First-principles data

Y2GaInN4 (R-3m), neutral Y_i center, 32-atom cell, from the pure elements
functional: r²SCAN+D3(BJ)
remark: doubtful: it includes the strain energy of another functional's geometry
defect formation energy: 0.60 eV

HgGeSb2Te5 (P3m1), neutral O_i center, 36-atom cell, from the pure elements
functional: rev-vdW-DF2
remark: doubtful
defect formation energy: -0.97 eV

MgZn7O8 (Amm2), neutral Mg_Zn center (site 3 of 4), 32-atom cell, from the pure elements
functional: DFT-r2SCAN
defect formation energy: -2.44 eV

PbZrTe3 (R3m), neutral V_Zr center, 35-atom cell, from the pure elements
functional: MACE-MPA-0 (machine-learned potential)
remark: doubtful: it includes the strain energy of another functional's geometry
defect formation energy: 3.35 eV

1T-TiSe2, neutral Cu_i center, under -3.6% of biaxial strain in the (0001) plane, 27-atom cell, Ti-rich
functional: rev-vdW-DF2
remark: doubtful: it includes the strain energy of another functional's geometry
defect formation energy: 0.61 eV

WMo3Se3Te5 (P3m1), neutral V_Se center (site 3 of 3), 36-atom cell, from the pure elements
functional: MACE-MPA-0 (machine-learned potential)
remark: doubtful: it includes the strain energy of another functional's geometry
defect formation energy: 2.63 eV

Ti3GeO8 (Cm), neutral O vacancy (site 6 of 8), 36-atom cell, from the pure elements
functional: DFT-r2SCAN
defect formation energy: 5.45 eV

YSc2InN4 (I-4m2), neutral In vacancy, 32-atom cell, from the pure elements
functional: DFT-PBE
defect formation energy: 3.98 eV

HfTa4C5 (C2/m), neutral H interstitial, 30-atom cell, from the pure elements
functional: DFT-PBE
remark: doubtful: it includes the strain energy of another functional's geometry
defect formation energy: 1.99 eV

W2B (I4/mcm), neutral N_i center, 24-atom cell, B-rich
functional: DFT-r2SCAN
defect formation energy: 2.57 eV

ScInAlN3 (P3m1), neutral In_Al center, 24-atom cell, from the pure elements
functional: MACE-MPA-0 (machine-learned potential)
defect formation energy: 3.15 eV

6H-ZnS, neutral V_Zn center (site 3 of 3), 36-atom cell, Zn-rich
functional: SevenNet-l3i5 (machine-learned potential)
defect formation energy: 3.88 eV

Ge5SiAsP5, neutral As_P center (site 3 of 5) in a sheet, 36-atom cell, from the pure elements
functional: MACE-MPA-0 (machine-learned potential)
defect formation energy: -0.02 eV

InGa3N2As2 (Amm2), neutral V_Ga center (site 1 of 2), 32-atom cell, from the pure elements
functional: DFT-PBE
remark: doubtful: it includes the strain energy of another functional's geometry
defect formation energy: -0.15 eV

Mg2Mn2N (P4/mmm), neutral V_Mn center (10-fold site), 30-atom cell, from the pure elements
functional: vdW-DF2
remark: not the ground state; doubtful: it includes the strain energy of another functional's geometry
defect formation energy: 0.98 eV

Ba2CaPbNb4O12 (Fmmm), neutral Pb_Ba center, 40-atom cell, from the pure elements
functional: DFT-r2SCAN
defect formation energy: 4.65 eV

ZrTaC2 (R-3m), neutral V_Zr center, 28-atom cell, from the pure elements
functional: DFT-PBEsol
defect formation energy: 6.57 eV

Ga7AlAs8 (Pm), neutral V_As center (site 5 of 6), 32-atom cell, from the pure elements
functional: DFT-PBEsol
defect formation energy: 3.11 eV

Cd2SeTe (P2), neutral V_Se center (site 2 of 2), 24-atom cell, from the pure elements
functional: r²SCAN+D3(BJ)
remark: doubtful: it includes the strain energy of another functional's geometry
defect formation energy: 3.25 eV

HfTa2ZrSi4 (Pmm2), neutral Ta-on-Zr antisite, 32-atom cell, from the pure elements
functional: WC
remark: doubtful: it includes the strain energy of another functional's geometry
defect formation energy: 0.35 eV

PdNiSi (P31m), neutral V_Si center (next to 6 Ni and 3 Pd), 27-atom cell, from the pure elements
functional: AM05
remark: doubtful: it includes the strain energy of another functional's geometry
defect formation energy: 4.15 eV

HfSnGe2O8 (C222), neutral Sn-on-Ge antisite, 36-atom cell, from the pure elements
functional: PET-OMat-S (machine-learned potential)
defect formation energy: -0.15 eV

ZrTiSi4 (F222), neutral B_i center, 36-atom cell, from the pure elements
functional: DFT-r2SCAN
remark: doubtful: it includes the strain energy of another functional's geometry
defect formation energy: -0.02 eV

FePd (R-3m), neutral V_Fe center, 32-atom cell, Fe-rich
functional: SevenNet-l3i5 (machine-learned potential)
defect formation energy: 0.89 eV

ScGa2N3 (P3m1), neutral Li_i center, 48-atom cell, from the pure elements
functional: PET-OMat-S (machine-learned potential)
defect formation energy: 0.36 eV

SnCuPF (P4/mmm), neutral Sn_Cu center, 32-atom cell, from the pure elements
functional: DFT-PBE
defect formation energy: 0.49 eV

Ga5AlP2As4 (Pm), neutral P-on-As antisite (site 3 of 4), 24-atom cell, from the pure elements
functional: DFT (LDA)
remark: doubtful: it includes the strain energy of another functional's geometry
defect formation energy: -0.16 eV

CsLiBr2 (P4/nmm), neutral V_Br center (6-fold site), 32-atom cell, from the pure elements
functional: RPBE
remark: doubtful: it includes the strain energy of another functional's geometry
defect formation energy: 4.87 eV

CdZnO2 (P-4m2), neutral V_O center, under -2.4% of biaxial strain in the (001) plane (on the ordered crystal's own axes), 32-atom cell, from the pure elements
functional: DFT-PBE
remark: doubtful: it includes the strain energy of another functional's geometry
defect formation energy: 2.58 eV

HfZrW4 (F-43m), neutral V_Hf center, 24-atom cell, from the pure elements
functional: DFT-PBE
defect formation energy: 6.30 eV

GaSc3N4 (P-43m), neutral F_i center, 32-atom cell, from the pure elements
functional: DFT-r2SCAN
remark: doubtful: it includes the strain energy of another functional's geometry
defect formation energy: -1.54 eV

GeCr2SiTe6 (R3), neutral Te_i center, 30-atom cell, from the pure elements
functional: MACE-MPA-0 (machine-learned potential)
remark: doubtful: it includes the strain energy of another functional's geometry
defect formation energy: 1.53 eV